DFT results

O2 on (110)-oriented molybdenum with an oxygen adlayer of 1/4 monolayer
functional: r2SCAN (our DFT code, free layers: 3, k points: 12, layers: 6)
activation barrier for dissociation of O2: 0.00 eV
E_ads(O2, dissociative): -7.89 eV
work function before O2 adsorption: 4.68 eV

O adsorbed on a Nb/Ir/Nb(110) sandwich structure strained by -2%
functional: the mean of r2SCAN and BEEF-vdW
adsorption energy E_ads of the O added between 1/2 and 1 ML: -3.96 eV
energy to exchange the top two layers with adsorbed oxygen: 1.4 eV per atom

B for Si in plane 2 (site 1, with 4 Si as neighbours) at a contact of amorphous Ti0.50Si0.50 on Si, sample 26
functional: r2SCAN
ΔV (doped − undoped): -12.5 Å3
residual energy after dopant removal: 0.0017 eV
absolute residual volume change after dopant removal: 0.17 Å3

P dopant occupying void site 1, surrounded by 1 Ti, 2 Ge and 4 Si atoms, in the film of amorphous-Ti0.50(Si,Ge)0.50-on-Si0.5Ge0.5 contact sample 14
functional: r2SCAN (VASP, relaxed, cells: 2)
segregation energy E_seg from the bulk: 1.00 eV
n-SBH change: -0.047 eV
ΔV (doped − undoped): 12.2 Å3

As for Si in plane 2 (site 2, with 1 Ti and 4 Si as neighbours) at a contact of amorphous Ti0.50Si0.50 on Si, sample 26
functional: r2SCAN (VASP, unrelaxed, k points: 4)
segregation energy E_seg from the bulk: -0.32 eV
n-SBH change: -0.150 eV

single Ga hop via Si⁰-Si²⁺-O (Si(001)/SiO2 interface, model A, entry #57, r(Si-Si) = 2.32 Å, θ(Si-O-Si) = 148°)
functional: HSE06
defect formation energy relative to the atom in c-Si: 2.93 eV
hop reaction energy (EFS − EIS): -0.190 eV
energy barrier for the hop: 0.92 eV

adsorbed oxygen on a single-layer Tc skin on Au(111)
functional: HSE06 (our DFT code, free layers: 2, k points: 12, layers: 4)
Ead of O at 1/4 ML coverage: -4.58 eV
work function shift at 1/4 ML coverage: -0.48 eV

single antimony atom migrating by the Si⁰–Si²⁺–O route at the thick model C Si(001)–SiO2 interface (no. 18, with Si–Si = 2.33 Å and Si–O–Si = 140°)
functional: HSE06
remark: the structure didn't stay intact
defect formation energy relative to the atom in c-Si: 2.46 eV